We ran DFT-PBEsol on CaLaZn4 (Imm2, no. 44) and found that its atomic volume is 21 Å³ per atom.

We ran DFT-PBEsol on ordered Mg0.5Hg0.5S (Pmn2_1, no. 31) and found that its atomic volume is 22 Å³ per atom.

We ran MACE-MPA-0 (machine-learned potential) on Y6Pd2LiAg3 (I4mm, no. 107) and found that its atomic volume is 24 Å³ per atom.

We ran GFN1-xTB (tight binding) on Sn3Ge5 (Cm) and found that its atomic volume is 27 Å³ per atom.

We ran DFT-HSE06 on SrZnNiSi2N (F222, no. 22) and found that its atomic volume is 16 Å³ per atom.

When ordered Cs0.5K0.5InPb (P4mm, no. 99) is calculated with DFT-r2SCAN, the atomic volume is 39 Å³ per atom.

When ZrGeC2 (P3m1, no. 156) is calculated with DFT-PBEsol, the atomic volume is 14 Å³ per atom.

When Ba3Mg2Cu2P4 (P-3m1, no. 164) is calculated with DFT-PBEsol, the atomic volume is 23 Å³ per atom.

When Al4BAs5 (R3m, no. 160) is calculated with GFN1-xTB (tight binding), the atomic volume is 20 Å³ per atom.

We ran DFT-HSE06 on Cu2SnS2Te (Imm2, no. 44) (pressurized to 12 GPa) and found that its atomic volume is 20 Å³ per atom.

We ran DFT-PBEsol on Ac4Se3STe2 (Cm) (+0.5% uniaxial strain along [010]) and found that its atomic volume is 34 Å³ per atom.

We ran MS1 on CoSn (Cmcm, no. 63) and found that its atomic volume is 16 Å³ per atom.

When BaMgCu (P-6m2, no. 187) is calculated with PET-OMAD-S (machine-learned potential), the atomic volume is 29 Å³ per atom.

We ran DFT-PBEsol on GdFe2Si2 (I4/mmm) and found that its atomic volume is 15 Å³ per atom.

When Pt4Mg3In5 (P-43m, no. 215) is calculated with DFT-r2SCAN, the atomic volume is 21 Å³ per atom.

When ZnVO3 (Cmcm) is calculated with DFT-HSE06, the atomic volume is 14 Å³ per atom.